We ran transition-state theory on HSE06-D3(BJ)//r²SCAN+rVV10 on MoO2Cl2 adsorbed on a full inhibitor layer of 1-octanethiol (bound by OctSH + OH* → C8H17S* + H2O; 4.5 per nm²) on a-Al2O3 with an OH site density of 7.2 sites/nm² (1.11 nm² cell, gas at 10 Pa) (remark: not checked against measurements; one patch of a glass that a learned potential made; the slab has a lower form; with estimated vibrations) and found that its log10 of the equilibrium fractional coverage by the intact molecule, ignoring reactions (400 °C) is -10.0.

We ran transition-state theory on optB88-vdW//r²SCAN+rVV10 on tricarbonyl(trimethylenemethane)ruthenium adsorbed on amorphous SiO2 with 4.1 OH per nm² (1.45 nm² cell, gas at 10 Pa) (remark: not checked against measurements; one patch of a glass that a learned potential made; the reference surface relaxed to a lower form; the slab has a lower form) and found that its log10 of the equilibrium fractional coverage by the intact molecule, ignoring reactions (250 °C) is -4.3.

We ran transition-state theory on optB88-vdW//r²SCAN+rVV10 on tetrakis(dimethylamido)hafnium adsorbed on a full inhibitor layer of trimethoxy(propyl)silane (bound by Si(nPr)(OMe)3 → SiC5H13O2* + CH2O* + ½ H2; 2.0 per nm²), less one molecule per cell, on clean W(110) (1.48 nm² cell, gas at 10 Pa) (remark: not checked against measurements; the reference layer relaxed to a lower form; with estimated vibrations) and found that its log10 of the equilibrium fractional coverage by the intact molecule, ignoring reactions (250 °C) is -0.7.

We ran transition-state theory on rev-vdW-DF2//r²SCAN+rVV10 on aniline adsorbed on amorphous Si3N4 with 4.3 NH2 and 4.3 NH per nm² (1.16 nm² cell, gas at 10 Pa) (remark: not checked against measurements; one patch of a glass that a learned potential made; the reference surface relaxed to a lower form; the slab has a lower form) and found that its log10 of the equilibrium fractional coverage by the intact molecule, ignoring reactions (250 °C) is -5.9.